First-principles data

MACE-MPA-0 (machine-learned potential) gives an Ir dopant on a Ca site in titanite-type CaGe₂O₅ (No. 15) (1/4 substitution) an energy of substitution of 8.69 eV. PET-OMAD-S (machine-learned potential) gives a Cd dopant on an In site (site 1 of 2) in hexagonal Ag₂In intermetallic (No. 189) (1/9 substitution) an energy of substitution of -0.07 eV. HSE06 predicts that As substituting for Te (site 2 of 4) in HgZn5Te6 (R3) (1 in 12) has an energy of substitution of 1.66 eV. PBEsol predicts that a vanadium dopant on a Ti site in tetragonal Ti₂Rh intermetallic (No. 139) (1/18 substitution) has an energy of substitution of 0.53 eV.